Simulation summary

With PBEsol, we obtain for ReRh<sub>3</sub>As<sub>4</sub> in Pm a density of electronic states g(E) within roughly 0.2 eV on either side of the Fermi level of 0.546 states/eV per atom, an arithmetic mean of the Voigt and Reuss shear moduli of 64.31 GPa, a Young's modulus (Voigt–Reuss–Hill average) of 173.1 GPa, a Voigt-Reuss-Hill Poisson ratio ν<sub>VRH</sub> of 0.346, a polycrystalline longitudinal sound velocity of 5.042 km/s and a transverse elastic wave velocity in the polycrystal of 2.448 km/s. Calculations on PdPt2NiGe2 in P3m1 (at 1.5 GPa) with LAK yield a theoretical band gap of 0.00 eV. With PBEsol, we obtain for SrTaSbO6 in P312 a formation energy of -2.51 eV/atom. Calculations on Ni2TaAl in P4/mmm with mBEEF yield an atomic volume of 12.6 Å^3/atom. With HSE06, we obtain for Cu<sub>2</sub>SrO<sub>4</sub> in I4<sub>1</sub>/a (applied [110]–[001] shear of +1.2%) a theoretical band gap of 2.23 eV. With PBEsol+DMFT, we obtain for Fe4PtNi in Cmmm (+0.8% biaxial strain in the (001) plane) a largest long-lived d-shell local moment in the paramagnetic state of 1.946 Bohr magnetons, an instantaneous d-shell moment (maximum over sites) of 2.468 Bohr magnetons and an effective mass enhancement of 4.233. With PBEsol, we obtain for LuPo in R-3m a density of electronic states g(E) within roughly 0.4 eV on either side of the Fermi level of 0.607 states/eV per atom, an arithmetic mean of the Voigt and Reuss shear moduli of 24.49 GPa, a Young's modulus (Voigt–Reuss–Hill average) of 64.21 GPa, a C<sub>11</sub> of 92.07 GPa, a C<sub>12</sub> of 29.75 GPa and a C<sub>13</sub> of 49.00 GPa. Calculations on Zr<sub>2</sub>HfBa<sub>3</sub>As<sub>6</sub> in C2/m with r²SCAN yield an atomic volume of 26.9 Å^3/atom. With TM, we obtain for Pd<sub>5</sub>PtAs in P4/mmm (+0.75% (001) biaxial strain) a theoretical band gap of 0.00 eV. Calculations on W<sub>3</sub>Ta in Immm (-3% (100) biaxial strain) with PBEsol yield a density of electronic states g(E) within roughly 0.2 eV on either side of the Fermi level of 0.392 states/eV per atom, a ⟨v<sub>F</sub>⟩ of 8.104 10⁵ m/s, a strain-induced change in total energy of 52.64 meV/atom and an average in-plane stress (σ<sub>xx</sub> + σ<sub>yy</sub>)/2 (tensile > 0) of -17.56 GPa. Calculations on CeSF in P63/mmc with MS1 yield a net magnetization of 0.33 Bohr magnetons per atom. With PBEsol, we obtain for Co2AgSn4 in R-3m a C<sub>33</sub> of 177.0 GPa, a C<sub>44</sub> of 53.71 GPa, a Voigt-Reuss-Hill Poisson ratio ν<sub>VRH</sub> of 0.307, a polycrystalline longitudinal sound velocity of 4.350 km/s, a transverse elastic wave velocity in the polycrystal of 2.296 km/s and a Debye temperature (elastic) of 285.8 K. With PET-OMat-S (machine-learned potential), we obtain for In<sub>2</sub>CoPd<sub>6</sub> in C2/m a lowest ω<sub>opt</sub>(Γ) (< 0 if imaginary) of 50.59 1/cm. Calculations on AlTe in C2/m (cell parameters taken from GaTe) with r2SCAN+D3(BJ) yield a mean nearest-neighbour distance of 2.595 Å and an avg. NN distance at the Al site (4 neighbors) of 2.634 Å. With HSE06, we obtain for GaAgSe<sub>2</sub>O<sub>8</sub> in C2/m (+1.2% uniaxial deformation along [001]) (remark: doubtful) a hole eff. mass (directional harmonic avg.) of 3.400 m_0. Calculations on PdNiFe<sub>8</sub>Mn<sub>4</sub> in C2 with PBEsol (remark: doubtful) yield a net magnetization of 0.57 Bohr magnetons per atom.